Simulation summary

monoclinic PtYSiGe (C2/m, no. 12), 2 + 2 superlattice | DFT (r2SCAN) | mean distance from Si to its 3 nearest neighbours 2.408 Å | mean distance from Ge to its 3 nearest neighbours 2.471 Å
monoclinic Cu2LaCaSi2Ge2 (Cm, no. 8), 2 + 2 superlattice | DFT (r2SCAN) | mean distance from Si to its 3 nearest neighbours 2.406 Å | mean distance from Ge to its 3 nearest neighbours 2.461 Å